Simulation summary

At the HISS level, substitutional Al on an In site with added H near the amorphous HfO₂/amorphous In₂O₃ interface (3.0 Å into the amorphous In2O3 from interface 1) (remark: one site in one model; the same calculation in HSE06 missed its lab check) shows a (+3/+1) charge transition level above the a-In₂O₃ VBM of 1.94 eV. At the r2SCAN+rVV10 level, the GaN (0001) face bearing H₂O on one in four first-layer Ga atoms and OH on all the others, once Cl has displaced 5.7 OH/nm² (1.05 nm² cell) (remark: a rebuilt layer, which a real surface needn't reach; the polar slab has an unscreened field; the starting surface has a lower form) shows an avg. Bader partial charge prior to modification, surface Ga binding 1 added Cl of 1.74 e, a final-state mean Bader charge of surface gallium bonded to 1 added Cl of 1.66 e, an initial mean bond distance to back-bonded N neighbours, intact bonds, for surface Ga that takes up 1 added Cl of 1.936 Å and a mean d(Ga–N) of intact back bonds, post-modification, surface Ga with 1 added Cl of 1.945 Å. According to rev-vdW-DF2, the band of the W-O stretch of O bonded to W (mixed with the bend of OH bonded to two Hf; one mode per cell) at the reacting site after the step O-H* + WF6 → O-WF5* + HF on hydroxylated m-HfO₂(-111) surface (OH coverage: 2.3 nm⁻² terminal, 2.3 nm⁻² bridging) (1.3 nm² cell) (remark: such values missed their lab check in r2SCAN+rVV10; the product may have lower forms) has a harmonic frequency of 964 cm^-1. At the r2SCAN + T-matrix and Boltzmann transport level, a substitutional Nb impurity at the In site (Nb_In) in ZnInGaO₄ (indium gallium zinc oxide) [R3m, #160] (ordered model, charge +2, no free-carrier scattering, 1e20 defects/cm³, averaged over directions) (remark: this method missed its lab check on dopants that give free carriers; the change in the bonds probably reaches beyond the atoms calculated; the real, disordered material conducts heat much less well) shows a lattice thermal conductivity κ_L at room temperature in the mass-only approximation for defect scattering of 24.5 W/mK.